Computed values

When Mg2MnCl6 (C2/m) is calculated with vdW-DF-C09 (remark: doubtful), the average electron effective mass is 2.39 m_0.
We ran rev-vdW-DF2 on BaCa3Se4 (P4/mmm) and found that its average electron effective mass is 0.36 m_0.